Calculated properties

We ran RPBE//r²SCAN+rVV10 on the etch step (*O)2SiF2 + Cl2(g) → (*O)SiClF2 + *OCl (Cl2 breaking the Si-O back bond; once the site has reacted with 1 HF) on amorphous SiO2 with 1.4 free OH per nm² (at the Si that starts bonded to F at 1.58, F at 1.58, O at 1.59 and O at 1.61 Å, whose 1.61 Å bond breaks, 1.45 nm² cell) (remark: not checked against measurements; one patch of a glass that a learned potential made; one site of one small amorphous model; other bonds change too; the surface is metastable, as it has a lower form) and found that its reaction energy (from the separated reactants to the product) is 1.00 eV.
We ran r²SCAN+rVV10 on an N atom (in C4H12NSi; bonded to 2 C and Si, and to Si of the surface) of reacted SiH2(NEt2)2 (split into C4H12NSi (on Si) and C4H10N (on Si)) on clean Si(100)-p(2×2) surface with asymmetric dimers (θ = 0.42 nm⁻²) (remark: other products may be lower) and found that its bond length N-C is 1.51 Å, its bond length N-Si is 1.88 Å, its bond length N-Si (to the surface) is 1.96 Å and its height above the adsorbate-free surface's top heavy atom is 1.5 Å.
When the aqueous silicon oxynitride etch step in which water breaks the Si-O bond of the model cluster Si(NH₂)₂(OH)-OSiH₃ with the help of NH₃ (extra explicit waters: 3, etchant: 1 M, mechanism: associative) is calculated with ωB97M-V/SMD//B3LYP-D4 (remark: this method missed its lab check), the Gibbs energy of the product complex relative to the separated reactants (25 °C) is 38.8 kJ/mol.
When a Moᵢ center in GaN (charge +1, spin 1/2, about C3v symmetry, nucleus: Mo with 6 N at 2.25 to 2.36 Å and 6 Ga at 2.30 to 2.69 Å, part of the defect and with the most spin) is calculated with HSE06 hybrid DFT (remark: transition-metal guests' couplings missed their lab check; the orbital term is left out, and may be large), the principal ⁹⁵Mo hyperfine value (smallest in size) is 32.6 MHz, the principal ⁹⁵Mo hyperfine value (middle in size) is 101 MHz, the principal ⁹⁵Mo hyperfine value (largest in size) is 101 MHz and the core-polarization part of the isotropic ⁹⁵Mo hyperfine coupling is 13.8 MHz.